First-principles data

compound	space group	case	theory	remark	result
bare RuAl(110)	-	N atom (bonded to 2 Ru and Al of the surface) of reacted NF3 (split into N (on Al and Ru) and 3 × F (on Al and Ru)), coverage 1.00 per nm²	PBEsol ΔSCF on r²SCAN+rVV10 geometries	not checked against measurements; other products may be lower	ΔBE(N 1s) vs. N bonded to 3 F in gas-phase NF₃, after adding the work function Φ of the adsorbate-free surface -12.06 eV
aqueous cleavage of the Si-O bond of Si(CH3)3-OSi(OH)3 (a cluster model of a silylated oxide or low-k film) by HO2⁻ (keeping its O-O bond)	-	3 further explicit waters, etchant at 1 mol/L, associative path	B3LYP-D4/C-PCM	this method missed its lab check	Gibbs free energy increase at 25 °C between the two points that define the ωB97M-V barrier 94.4 kJ/mol
bixbyite In2O3	Ia-3	interstitial O, net spin 0 μB at charge +2 and 1 μB at charge +1, in a metastable form at charge +2	HISS	this method missed its lab check	(+2/+1) CTL above the VBM 1.05 eV; (+2/+1) CTL below the CBM 2.50 eV
CClBr₂ + F⁻ channel of DEA to gaseous CFClBr₂	-	-	B2GP-PLYP-D3(BJ)//ωB97X-D3(BJ)	not checked against measurements	thermochemical threshold E_th(0 K) 0.99 eV
the reaction AlH(MeCp)* → AlH* + (MeCp)* on Al/Sc-terminated Al3Sc(111)	-	-	RPBE//rev-vdW-DF2	-	forward activation barrier from the adsorbed reactant 0.76 eV
reaction CH* → C* + H* on Si-terminated TiSi(210) (axes b < c < a)	-	-	r²SCAN+rVV10//rev-vdW-DF2	the same calculation in rev-vdW-DF2 missed its lab check	forward activation barrier from the adsorbed reactant 1.58 eV
Se vacancy with added F near the interface of amorphous HfO2 on monolayer WSe2	-	1.6 Å into the monolayer WSe2 from interface 1	HISS	one site in one model; not checked against measurements	F binding energy at fixed charge state q = 0 (free-atom reference, positive = bound) 4.15 eV; binding energy (positive if bound) relative to a free F atom (Fermi level at the VBM of monolayer WSe2) 4.88 eV
InGaZnO₄ (amorphous)	-	O atom (bonded to 2 Ga and 2 Zn; 3.75 Å from the defect) at an O vacancy holding one H (charge -1; as H on metal; the missing O was bonded to 1 In, 1 Ga and 1 Zn; nearest metals In at 1.9 Å, Ga at 2.1 Å, Zn at 2.1 Å, Ga at 2.8 Å and Ga at 3.2 Å)	r²SCAN	such values missed their lab check; a learned potential made the glass; it may ionize in a larger cell; metals trap two of the electrons, and in HSE06 such forms are almost never as stable as charge +1	NQCC C_Q for ¹⁷O -2.76 MHz; asymmetry parameter of the nuclear quadrupole interaction 0.51
OsAl	Pm3̄m, no. 221	Hᵢ, most stable site, H next to 2 Os and 2 Al	r²SCAN	rough, from a coarse k-mesh	Ω_rel 2.9 Å^3
gas-phase reaction Hf(GeH3)Cl3 → HfCl3 + GeH3	-	-	PBE0-D3(BJ)	not checked against measurements	bond dissociation enthalpy, ΔH_298 248.7 kJ/mol; ΔS_rxn at 298 K and 1 bar 156 J/(mol K)
rock salt Zn0.67Mg0.33O with uncompensated vacancies on 6.25% of the O sites	-	stress-free, one quasi-random Zn32Mg16O45 cell	HSE06 on r²SCAN+rVV10 geometries	not checked against measurements	ΔE_VBM with respect to the wurtzite phase (aligned at anion sites) 1.55 eV; shift of the conduction band minimum from its wurtzite-phase value, referenced to the anions -0.28 eV
a-In–Ga–Zn–O with cation ratio In:Ga:Zn = 5:1:3	-	In atom (neighbours O at 2.12, 2.19, 2.21, 2.26 and 2.26 Å; nearest metal In at 3.11 Å; 2.02 Å from the defect) with the most spin in its sphere at an O vacancy (charge +1; the missing O was bonded to 4 In; nearest metals In at 2.0 Å, In at 2.0 Å, In at 2.3 Å, In at 3.6 Å and In at 3.7 Å)	r²SCAN	not checked against measurements; a learned potential made the glass; it may ionize in a larger cell; this method's Ga and In couplings were 30 to 70% too small in two measured radicals; the isotropic part lacks core polarization; this form is never the stable one in HSE06	Fermi contact term for ¹¹⁵In 1451 MHz; principal hyperfine parameter A_ii of ¹¹⁵In (smallest in magnitude) 1407 MHz; principal ¹¹⁵In hyperfine coupling constant of intermediate magnitude 1409 MHz; ¹¹⁵In HFCC (largest-magnitude principal component) 1537 MHz
H-loss channel forming RuHF₂⁻ in DEA to gaseous RuH₂F₂	-	-	B2GP-PLYP-D3(BJ)//ωB97X-D3(BJ)	not checked against measurements	thermochemical threshold E_th(0 K) 0.40 eV
an isolated pair of neutral Al and Te atoms	-	lowest electronic state found, head-on collision, by centre-of-mass energy	scalar-relativistic r²SCAN	not checked against measurements	closest-approach distance at 1000 eV 0.545 angstrom; closest-approach distance at 3000 eV 0.3666 angstrom
additional F atom in a-Ti₃₅Si₂₂N₄₃	-	mean over cells, no tunneling	PBEsol + harmonic transition-state theory on rescaled r²SCAN geometries and vibrations	not checked against measurements; the glass itself settled at a site, which makes this unsure; for H in metallic glasses such barriers are mostly above the measured ones; a learned potential made the glass; may be off by several orders of magnitude	common logarithm of the diffusion coefficient D (m² s⁻¹) at 25 °C -48.0; common logarithm of the diffusion coefficient D (m² s⁻¹) at 100 °C -39.7; common logarithm of the diffusion coefficient D (m² s⁻¹) at 400 °C -25.0
gallium–hafnium neutral-atom pair in isolation	-	lowest electronic state found, relative to the separate atoms	scalar-relativistic r²SCAN	not checked against measurements; lacks spin-orbit coupling, which matters here	interatomic potential energy U(r) at r = 1 Å 166.1 eV; interatomic potential energy U(r) at r = 1.1 Å 105.1 eV; interatomic potential energy U(r) at r = 1.2 Å 67.18 eV; interatomic potential energy U(r) at r = 1.3 Å 43.30 eV; interatomic potential energy U(r) at r = 1.4 Å 27.92 eV; interatomic potential energy U(r) at r = 1.5 Å 17.99 eV
4H-silicon carbide	-	Ti(C), 4H polytype, hexagonal (h) C site, charge +2, Ti relaxed off the site, like an interstitial beside a vacancy, no free-carrier scattering, 1e20 defects/cm³, averaged over directions	r²SCAN + T-matrix and Boltzmann transport	this method missed its lab check on dopants that give free carriers; the defect's scattering is probably a little low	lattice thermal conductivity κ_L at 300 K including only the force-constant perturbation of the defect 175 W/mK
H interstitial in 1:1:4 (In:Ga:Zn) amorphous In-Ga-Zn oxide	-	charge -1, as a hydroxyl whose O is bonded to Zn at 1.93 Å, In at 2.22 Å, with the next O 2.5 Å from H	r²SCAN	a learned potential made the glass; this method's wavenumbers just missed their lab check	calculated harmonic O-H stretch frequency 3747 cm⁻¹; R_O-H 0.966 angstrom; Bader net charge on hydrogen 0.56 e
reaction Ir(MeCp)(cod)* → Ir(MeCp)* + cod* on Ir(111)	-	cod: 1,5-cyclooctadiene	r²SCAN+rVV10//rev-vdW-DF2	the same calculation in rev-vdW-DF2 missed its lab check; DFT didn't follow the whole path	forward activation barrier from the adsorbed reactant 1.67 eV; energy of the activated complex relative to the reactant in the gas phase 0.03 eV
SiGe (F-43m) with Ga on 3.12% of the Ge sites (7.3×10²⁰ cm⁻³)	-	ordered alloy, periodic array of neutral dopants, at the undoped r2SCAN lattice, no spin-orbit coupling	TASK on r²SCAN geometries	the same calculation in HSE06 missed its lab check	theoretical dopant-induced band-gap change ΔE_g between host-derived band edges -0.055 eV
tetragonal (P42/nmc) HfO₂:Tm with Tm at a cation-site fraction of 12.5% and compensating V_O at an O-site fraction of 3.12%	-	stress-free, one quasi-random Hf28Tm4O62 cell	HSE	the same calculation in r2SCAN+rVV10 missed its lab check; the tetragonal cell is distorted, and is tetragonal only on average; the cell is held, and may deform if free; nearer to cubic than to tetragonal	orientationally averaged static dielectric constant, clamped cell 26.6; smallest principal static relative permittivity, strain-clamped 24.0; median principal value of the static relative permittivity tensor, constant strain 26.4; largest principal low-frequency dielectric constant, clamped (fixed strain) 29.3
gas-phase reaction AlMe2Cl + H2O → AlMeCl(OH) + CH4	-	-	ωB97M-V//PBE0-D3(BJ)	not checked against measurements; the reactants first form a complex; the barrier from the reactants' complex may be much higher	enthalpy of activation at 298 K (one step, relative to separated reactants) -12.4 kJ/mol; one-step Gibbs free energy barrier at 298 K and 1 bar relative to the separated reactants 34 kJ/mol; one-step Gibbs free energy barrier at 500 K and 1 bar relative to the separated reactants 65 kJ/mol; one-step Gibbs free energy barrier at 700 K and 1 bar relative to the separated reactants 95 kJ/mol
(100) surface of HfF₄	-	reaction Hf(HCOO)3* + F* → Hf vacancy + HfF(HCOO)3(g) at a top Hf atom (originally bonded to 6 F), 1.52 nm² cell	r²SCAN+rVV10	not checked against measurements	energy cost of releasing the etch product from the surface into the gas phase 5.31 eV
(110) face of bare tungsten	-	ordered monolayer of the alcohol C4H10O (R-OH → RO* + ½ H2, R = butyl), 3.54 molecules per nm², 1 per cell	rev-vdW-DF2	-	number of gauche dihedrals in the tail chains 0 per cell; mean number of adsorbate–substrate bonds 3 per molecule; mean bond length between adsorbate O and surface W 2.21 angstrom
silicon	Fd3̄m, no. 227	Pt_Si at a Lomer edge dislocation, Burgers vector 1/2⟨110⟩, line along ⟨110⟩, glide plane (001), core structure: 5/7 ring, one defect per 15.4 Å of line	dielectric-dependent r²SCAN hybrid on r²SCAN geometries	the same calculation in r2SCAN missed its lab check; the crystal between the cell's cores is strongly sheared	dislocation binding energy of the defect with charge 0, positive if attractive 1.19 eV
P21/c ZrO₂ with 6.25% of the cations replaced by Al, charge-balanced by O vacancies at 1.56% site concentration	-	clamped to the polar phase's (001) plane at +1% biaxial strain, in its own lowest orientation, one quasi-random Zr30Al2O63 cell	HSE06 on r²SCAN+rVV10 geometries	not checked against measurements	shift of the highest occupied level from its position in the polar Pca2_1 film, using anion alignment 0.09 eV; conduction-band-minimum shift from the polar Pca21 film's value, anion-aligned 0.30 eV
boron impurity at the CSL Σ5 (310)[001] symmetric tilt boundary in fcc copper	-	one solute atom per 0.81 nm²	GGA-PBEsol	the same calculation in r2SCAN missed its lab check	segregation energy at the most stable site, relative to an interstitial site in bulk Cu (negative = favorable segregation) -1.72 eV
gaseous P2H4	-	name: diphosphane	ωB97M-V//ωB97X-D3(BJ)	not checked against measurements; the ion is at best metastable	EA_ad -0.35 eV; anion VDE 0.74 eV
SiO₂(101) (α-cristobalite, 4.9 single silanols/nm²)	-	band of the torsion of OH bonded to Si (one mode per cell) at the reacting site after the step O-H* + HfCl4 → O-HfCl3* + HCl, 1.6 nm² cell	GGA-PBEsol	not checked against measurements; the product may have lower forms	absolute IR intensity A per cell (E-field perpendicular to the surface) 4.5 km/mol
neon–ruthenium neutral-atom pair in isolation	-	lowest electronic state found, relative to the separate atoms	scalar-relativistic MP2	not checked against measurements	interatomic potential energy U(r) at r = 0.6 Å 476.3 eV; interatomic potential energy U(r) at r = 0.7 Å 273.0 eV; interatomic potential energy U(r) at r = 0.8 Å 167.3 eV; interatomic potential energy U(r) at r = 0.9 Å 106.6 eV; interatomic potential energy U(r) at r = 1 Å 68.91 eV; interatomic potential energy U(r) at r = 1.1 Å 44.50 eV
CF3COOH adsorbed on bare α-MoO3(010)	-	coverage 0.77 per nm², intact	r²SCAN+rVV10	-	shortest hydrogen bond (O-H···O), adsorbate H to acceptor 1.82 angstrom; largest C-O bond length change, adsorbed minus free molecule -0.018 angstrom; largest O-H bond length change, adsorbed minus free molecule 0.012 angstrom; largest C-F bond length change, adsorbed minus free molecule 0.012 angstrom
the reaction TiBr4* + AlH3* → AlH3Br* + TiBr3* on Al-terminated Al3Ti(110)	-	-	RPBE//rev-vdW-DF2	the program warned about an electronic state	activation energy relative to the separately adsorbed reactants 0.55 eV